DFT results

Calculations on NiY2Ge6 in Cmce, No. 64 with r2SCAN yield a volume of 19 Å³ per atom. Calculations on InZr2Sc in P4/mmm, No. 123 with r2SCAN+rVV10 yield a volume of 22 Å³ per atom.